{"compound": "β-trisilicon tetranitride", "system": "substitutional Ge on the Si site (Ge_Si), charge -2", "method": "r2SCAN meta-GGA", "net Bader charge of one nitrogen atom located 3.7 Å from the centre of the defect [e]": -2.33, "net Bader charge of one silicon atom located 3.7 Å from the centre of the defect [e]": 3.09, "net Bader charge of one nitrogen atom located 5.2 Å from the centre of the defect [e]": -2.34}